Computed values

orthorhombic VCoNiRh (Pmmm), (111) slab, top layer VCoNiRh, then VCoNiRh; r²SCAN; tensile surface stress τ averaged over in-plane directions 1.7 N/m
triclinic Sr2Sc2(B2O5)(BO3)2 (P-1), Be substitutional on B, 2i site, fractional coordinates 0.15, 0.84, 0.9, growth regime where this defect forms most readily; r2SCAN with HSE06 band edges (remark: further charges may be stable); energy of formation for net charge +1 with the electron chemical potential at the VBM 1.61 eV; energy of formation for net charge 0 with the electron chemical potential at the VBM 2.13 eV; energy of formation for net charge -1 with the electron chemical potential at the VBM 3.38 eV
ordered zinc blende SiGe, Ga_i diffusion, +1 charge state; r²SCAN; three-dimensional migration energy 1.42 eV
cubic Sc3GaN (Pm-3m), (111) slab, top layer a half layer of N, then Sc3Ga; r²SCAN; perpendicular relaxation of the outermost nitrogen atoms away from the slab's central plane -0.28 Å